Simulation summary

formula; case; method; remark; weakening of adsorption relative to the clean surface (positive if weaker) [eV]
Rh(MeCp)(chd) adsorbed on Rh(111) precovered with 7.6 O per nm²; 1.57 nm² cell, chd: 1,3-cyclohexadiene; RPBE//rev-vdW-DF2; "the same calculation in rev-vdW-DF2 missed its lab check on clean surfaces; includes a transfer of charge that depends on the cell, and is probably overstated; the layer has a lower arrangement that the search missed; the search may have missed a lower arrangement of the layer; it binds differently on the clean surface"; -0.42